lithium metagermanate (Li2GeO3) in C2 was studied in r2SCAN meta-GGA, where its formation energy from the elements equals -2.02 eV/atom.
bismuth ferrite (BiFeO3) in Ima2 was studied in r2SCAN+U, where its formation energy from the elements equals -1.53 eV/atom.
ordered LiSe0.75S0.25 in Pmn21 was studied in HSE06 hybrid DFT, where its theoretical Eg equals 2.35 eV.
Cs2YbZnF6 in Fm-3m was studied in r2SCAN+rVV10, where its formation energy from the elements equals -3.26 eV/atom.